- gas-phase reaction GeH2F2 → GeHF2 + H: ωB97M-V//PBE0-D3(BJ) BDE_298 345.0 kJ mol⁻¹, ΔG_rxn at 298 K and 1 bar 308 kJ mol⁻¹, ΔG_rxn at 500 K and 1 bar 282 kJ mol⁻¹, ΔG_rxn at 700 K and 1 bar 255 kJ mol⁻¹